DFT results

Sr2ScIr4Ge3 (space group P-4m2), neutral Ir interstitial, 30-atom cell, from the pure elements
functional: HSE
remark: doubtful: it includes the strain energy of another functional's geometry
formation energy: 1.43 eV

Cu7Zn2Ga2 (space group Imm2, No. 44), (010) slab, d_slab = 10.8 Å
functional: r²SCAN
work function: 4.41 eV

Mg4TeSeCl4 (space group C2/m, No. 12)
functional: MACE-MPA-0+D3(BJ) (machine-learned potential)
formation energy: -1.60 eV/atom

Ti6CoCu5 (space group C2/m, No. 12), (001) slab, d_slab = 18.9 Å
functional: GGA-PBEsol
density of states within about 0.2 eV of the Fermi level: 1.226 states/eV per atom
spin polarisation near the Fermi level: 4.11 %
largest spin moment on one atom: 0.473 μB

Ba2SeH2 (space group I4/mmm, No. 139)
functional: DFT-LDA
volume: 22.5 Å³/atom

Ti6NiBi2 (space group P31m, No. 157), neutral O(i), 27 atoms/cell
functional: r²SCAN
largest shift of a host atom: 0.145 Å

MnAu4Al2 (space group I4/mmm, No. 139)
functional: PBEsol+SOC
density of states within about 0.4 eV of the Fermi level: 0.419 states/eV per atom
largest spin moment on one atom: 3.466 μB
largest orbital moment on one atom, in size: 0.006 μB

NbFeSe2 (space group P2_1/c, No. 14), two-dimensional (2D) nanosheet, 1 ML
functional: rVV10
work function: 4.74 eV